Simulation summary

- an O vacancy near the interface of orthorhombic Hf0.5Zr0.5O2(100) on amorphous SiO2, 2.1 Å into the amorphous SiO2 from interface 2, at a site bonded to 2 Si: hybrid DFT (HSE06) (remark: one site in one model; a metastable level; this method missed its lab check; includes rebonding) vertical level above valence band of orthorhombic Hf0.5Zr0.5O2 (charge +1 to 0) 2.63 eV, relaxation energy after the vertical transition from charge +1 to 0 2.07 eV, mass-weighted displacement ΔQ between charge states +1 and 0 3.2 amu^½ Å